Computed values

Q: What does r²SCAN+rVV10//rev-vdW-DF2 give for the reaction Rh(C2H4)2(Cp)* → Rh(cyclo[CCHCHCHCH])(C2H4)2* + H* on Rh(211) precovered with 7.9 NH per nm² (in-plane cell area 1.78 nm²) (remark: the same calculation in rev-vdW-DF2 missed its lab check on clean surfaces' barriers; the slab's lower magnetic state isn't used)?
A: The activation energy from the adsorbed reactant is 0.85 eV and the TS energy vs. gas-phase reactant is -0.22 eV.

Q: What does r²SCAN+rVV10//rev-vdW-DF2 give for the reaction Me-amd* → CH3NC(CH3)NCH2* + H* on Al-terminated NiAl(100) (Me-amd: N,N'-dimethylacetamidinate) (remark: the same calculation in rev-vdW-DF2 missed its lab check)?
A: The activation energy from the adsorbed reactant is 0.67 eV.

Q: What does optB88-vdW//rev-vdW-DF2 give for the reaction Cu(hfac)(cod)* → Cu(cyclo[CH2CH2CHCHCH2CHCHCH])(hfac)* + H* on Al-terminated θ-CuAl2(001) precovered with 15.9 Al per nm² (1.83 nm² cell, cod: 1,5-cyclooctadiene, hfac: hexafluoroacetylacetonate) (remark: the same calculation in rev-vdW-DF2 missed its lab check on clean surfaces' barriers; the surface itself rearranges)?
A: The activation energy from the adsorbed reactant is 1.56 eV.

Q: What does RPBE//rev-vdW-DF2 give for Rh(CH$_{2}$CHCH$_{2}$)(CO)$_{2}$* → Rh(CO)$_{2}$* + CH$_{2}$CHCH$_{2}$* on the (110) face of RhAl, Al/Rh-terminated, with 5.9 CH$_{3}$ nm⁻² preadsorbed (in-plane cell area 1.01 nm²) (remark: the barrier may be too high, as the path starts above the reactants' lowest state; the layer rearranges into a higher form than its reference, and a lower one may exist; the saddle is mainly another motion than the bond's breaking; the reactant is unbound in this method, so this means little)?
A: The activation energy from the adsorbed reactant is 2.11 eV.

Q: What does r²SCAN+rVV10//rev-vdW-DF2 give for the reaction ScCp2Cl* → Sc(cyclo[CCHCHCHCH])CpCl* + H* on Al/Sc-terminated Al3Sc(111) precovered with 6.9 Cl per nm² (in-plane cell area 2.03 nm²) (remark: the same calculation in rev-vdW-DF2 missed its lab check on clean surfaces' barriers; an adsorbed state may be short-lived)?
A: The activation energy from the adsorbed reactant is 1.06 eV.

Task: estimate the RPBE//rev-vdW-DF2 result for the formation of Al(CH$_{3}$)$_{2}$* and Cl* from Al(CH$_{3}$)$_{2}$Cl* on the Al/Ir-terminated IrAl(110) slab with CH$_{2}$CHCH$_{2}$ preadsorbed at a surface density of 2.9 nm⁻² (in-plane cell area 1.02 nm²) (remark: the layer rearranges into a higher form than its reference, and a lower one may exist).
Answer: activation energy from the adsorbed reactant 1.35 eV and TS energy vs. gas-phase reactant 1.22 eV

Q: What does RPBE//rev-vdW-DF2 give for the reaction Ir(MeCp)(chd)* → Ir(MeCp)* + chd* on Ir(211) precovered with 7.7 O per nm² (1.82 nm² cell, chd: 1,3-cyclohexadiene) (remark: an adsorbate's ring lies on the surface, and has nearly left its metal; an adsorbed state may be short-lived; the barrier may be far too high, as the path may not begin at the reactant's lowest pose; DFT didn't follow the whole path; the reactant is unbound in this method, so this means little; the top lies below the separated reactants or products)?
A: The activation energy from the adsorbed reactant is -0.64 eV.

Q: What does rev-vdW-DF2 give for the reaction Mo((CH3)3CN)2(N(CH3)2)2* → Mo((CH3)3CN)2(N(CH3)2)* + N(CH3)2* on Mo(110) precovered with 14.3 Zn per nm² (1.75 nm² cell) (remark: this method missed its lab check on clean surfaces' barriers; DFT didn't follow the whole path)?
A: The activation energy from the adsorbed reactant is 0.73 eV and the TS energy vs. gas-phase reactant is -0.46 eV.

Q: What does optB88-vdW//rev-vdW-DF2 give for the dissociation of adsorbed AlI$_{3}$ into adsorbed AlI$_{2}$ and I on the Cl-covered, Al-terminated Al$_{3}$Ta(110) surface (8.6 Cl nm⁻²) (in-plane cell area 1.4 nm²) (remark: the same calculation in rev-vdW-DF2 missed its lab check on clean surfaces' barriers; the surface itself rearranges; the layer rearranges into a lower form than its reference; the layer has a lower arrangement that the search missed; counts from the reactant's rearranged layer; may include a further rebuilding of the surface)?
A: The activation energy from the adsorbed reactant is 1.28 eV.

Task: estimate the optB88-vdW//rev-vdW-DF2 result for the reaction SiH2Cl2* → SiH2Cl* + Cl* on Si-terminated TaSi2(10-12) precovered with 7.9 Br per nm² (1.53 nm² cell) (remark: the same calculation in rev-vdW-DF2 missed its lab check on clean surfaces' barriers; the surface itself rearranges; an adsorbed state may be short-lived; it may split as it lands; the layer has a lower arrangement that the search missed; the layer rearranges into a higher form than its reference, and a lower one may exist; may include a further rebuilding of the surface; only an estimate, as no saddle converged).
Answer: activation energy from the adsorbed reactant 2.61 eV

Task: estimate the r²SCAN+rVV10//rev-vdW-DF2 result for the reaction Hf(CH3O)(MeCp)(CH3)* → Hf(CH3O)(CH3)* + (MeCp)* on Si-terminated HfSi(210) (axes b < c < a) (remark: the same calculation in rev-vdW-DF2 missed its lab check; the barrier may be too low, as DFT didn't follow the whole path; a much lower path may exist).
Answer: activation energy from the adsorbed reactant 2.13 eV

Task: estimate the RPBE//rev-vdW-DF2 result for the reaction SiCH3* → CH3* + Si* on Sc/Si-terminated ScSi(010) (axes c < a < b).
Answer: activation energy from the adsorbed reactant 0.48 eV

Q: What does optB88-vdW//rev-vdW-DF2 give for the reaction CoF2* → CoF* + F* on Co/Si-terminated CoSi2(110) (remark: the same calculation in rev-vdW-DF2 missed its lab check)?
A: The activation energy from the adsorbed reactant is 0.53 eV.

Q: What does optB88-vdW//rev-vdW-DF2 give for the reaction CH$_{3}$CH(CH$_{3}$)OH* → CH$_{3}$CH(CH$_{3}$)O* + H* on Ru(0001) precovered with 1.3 DMBD per nm² (1.59 nm² cell, dmbd: 2,3-dimethylbutadiene) (remark: the same calculation in rev-vdW-DF2 missed its lab check on clean surfaces' barriers)?
A: The activation energy from the adsorbed reactant is 0.46 eV.

Q: What does r²SCAN+rVV10//rev-vdW-DF2 give for the reaction TaHCp2(NH)* → TaCp2(NH)* + H* on N-terminated ε-TaN(10-11) (remark: the same calculation in rev-vdW-DF2 missed its lab check)?
A: The activation energy from the adsorbed reactant is 0.16 eV.

Q: What does RPBE//rev-vdW-DF2 give for the loss of one H atom from adsorbed C$_{2}$H$_{5}$ to the Al/Ru-terminated RuAl(110) surface, leaving C$_{2}$H$_{4}$* and H*?
A: The activation energy from the adsorbed reactant is 0.11 eV.

Task: estimate the optB88-vdW//rev-vdW-DF2 result for Si$_{3}$H$_{8}$* → SiH$_{3}$SiH$_{2}$* + SiH$_{3}$* over CoSi(100) terminated by Co and Si, acac precoverage 2.6 nm⁻² (1.56 nm² cell, acac: acetylacetonate) (remark: the same calculation in rev-vdW-DF2 missed its lab check on clean surfaces' barriers; an adsorbate has partly split; it may split as it lands).
Answer: activation energy from the adsorbed reactant 1.03 eV

Q: What does RPBE//rev-vdW-DF2 give for the reaction SiH2I2* → SiHI2* + H* on Si-terminated MnP-type RhSi(011) (axes b < a < c) precovered with 4.4 CH2CHCH2 per nm² (in-plane cell area 1.58 nm²) (remark: the barrier may be too low, as DFT didn't follow the whole path; the reactant is unbound in this method, so this means little)?
A: The activation energy from the adsorbed reactant is 2.24 eV.

Q: What does r²SCAN+rVV10//rev-vdW-DF2 give for the loss of one H atom from adsorbed HfHNF to the Hf/N-terminated HfN(100) surface, leaving HfNF* and H* (remark: the same calculation in rev-vdW-DF2 missed its lab check)?
A: The activation energy from the adsorbed reactant is 0.96 eV.

Q: What does optB88-vdW//rev-vdW-DF2 give for conversion of the ring species cyclo[CH$_{2}$CH$_{2}$CH$_{2}$CH$_{2}$CHCH]* to cyclo[CH$_{2}$CH$_{2}$CH$_{2}$CHCHCH]* with release of H* onto Pt(111) (remark: the same calculation in rev-vdW-DF2 missed its lab check)?
A: The activation energy from the adsorbed reactant is 0.68 eV and the TS energy vs. gas-phase reactant is -0.84 eV.

Task: estimate the optB88-vdW//rev-vdW-DF2 result for O loss from MoO$_{2}$Cl$_{2}$* to give MoOCl$_{2}$* and O* on the Si-terminated (112) facet of tetragonal-phase MoSi$_{2}$ already carrying 5.6 I adatoms per nm² (in-plane cell area 1.24 nm²) (remark: the same calculation in rev-vdW-DF2 missed its lab check on clean surfaces' barriers; the surface itself rearranges; the layer rearranges into a higher form than its reference, and a lower one may exist; the search may have missed a lower arrangement of the layer).
Answer: activation energy from the adsorbed reactant 0.54 eV, TS energy vs. gas-phase reactant -1.12 eV and difference in gas-referenced transition-state energy between the covered and clean surfaces (covered − clean) 1.44 eV

Task: estimate the optB88-vdW//rev-vdW-DF2 result for the loss of one Cl atom from adsorbed SiCl$_{3}$OCH(CH$_{3}$)$_{2}$ to the Si/Ti-terminated Ti$_{5}$Si$_{3}$(0001) surface, leaving SiCl$_{2}$OCH(CH$_{3}$)$_{2}$* and Cl* (remark: the same calculation in rev-vdW-DF2 missed its lab check; the program warned about an electronic state; an earlier saddle may be higher; further bonds break past the saddle; the top lies below the separated reactants or products).
Answer: activation energy from the adsorbed reactant -0.02 eV and TS energy vs. gas-phase reactant -2.63 eV

Task: estimate the optB88-vdW//rev-vdW-DF2 result for the elementary step PH$_{3}$* + * → PH$_{2}$* + H* on Cu(111) (remark: the same calculation in rev-vdW-DF2 missed its lab check).
Answer: activation energy from the adsorbed reactant 0.71 eV and TS energy vs. gas-phase reactant -0.07 eV

Q: What does rev-vdW-DF2 give for the decomposition of WBr5* to WBr4* + Br* over silicon-terminated tetragonal WSi2(112) with preadsorbed iodine (5.6 atoms/nm²) (simulation cell of 1.24 nm² in the surface plane) (remark: this method missed its lab check on clean surfaces' barriers; the surface itself rearranges; the layer has a lower arrangement that the search missed; the layer rearranges into a higher form than its reference, and a lower one may exist; may include a further rebuilding of the surface)?
A: The activation energy from the adsorbed reactant is 0.45 eV.